| compound | symmetry | case | theory | remark | result |
|---|---|---|---|---|---|
| S2TeZn3 | I-4m2 | uniaxially strained by -1.5% along [001], zero transverse strain | r²SCAN | - | strain-induced change in total energy 1.520 meV/atom; σ (uniaxial, tension positive) -1.278 GPa |
| FNa3Te | Pm-3m | under uniaxial strain of +1.2% in the [111] direction | PET-OMAD-S (machine-learned potential) | - | strain-induced change in total energy 0.433 meV/atom; σ (uniaxial, tension positive) 0.567 GPa |
| tetragonal KNbO3 | - | uniaxially strained by +2% along [001], zero transverse strain | SevenNet-l3i5 (machine-learned potential) | - | strain-induced change in total energy 1.501 meV/atom; σ (uniaxial, tension positive) 1.623 GPa |
| Au | Fm-3m | -0.75% uniaxial strain along [111] | optB86b-vdW | doubtful: the k-mesh, or the interpolation on it, may be too coarse | strain-induced change in total energy -0.095 meV/atom; σ (uniaxial, tension positive) -0.014 GPa |
| CSi | Imm2 | +0.75% isotropic strain within the (010) plane | Tersoff (force field) | doubtful: it relaxed to a cell whose proportions differ from the given one's by over 8% | strain-induced change in total energy 1.873 meV/atom; mean in-plane stress σ∥ (positive = tensile) 3.841 GPa |
| GaSSeTl | P6_3mc | +1.2% isotropic strain within the (0001) plane | SCAN+rVV10 | - | strain-induced change in total energy 2.152 meV/atom; mean in-plane stress σ∥ (positive = tensile) 1.123 GPa |
| tetragonal HfO3Sr | I4/mcm | -0.75% isotropic strain within the (110) plane | GGA-PBEsol | - | strain-induced change in total energy 1.908 meV/atom; mean in-plane stress σ∥ (positive = tensile) -3.058 GPa |
| HfS8Si2Ti | I-4m2 | under uniaxial strain of -2.25% in the [100] direction | rev-vdW-DF2 | - | strain-induced change in total energy 4.777 meV/atom; σ (uniaxial, tension positive) -3.409 GPa |
| Mg4TeSe3 | Pm-3m | +2% biaxial strain in the (111) plane | r²SCAN | - | strain-induced change in total energy 7.026 meV/atom; mean in-plane stress σ∥ (positive = tensile) 2.475 GPa |
| AlF5KRb | Pmmm | [010]–[100] shear strain: +4.5% | vdW-DF3-opt2 | - | strain-induced change in total energy 1.656 meV/atom; shear stress τ 0.699 GPa |
| Cs2F6InLi | P-3m1 | [11-20]–[0001] shear strain: +1.5% | r²SCAN+rVV10 | - | strain-induced change in total energy 0.099 meV/atom; shear stress τ 0.119 GPa |
| CdSTe2Zn2 | I-4m2 | uniaxially strained by +3% along [001], zero transverse strain | r²SCAN | - | strain-induced change in total energy 5.342 meV/atom; σ (uniaxial, tension positive) 2.064 GPa |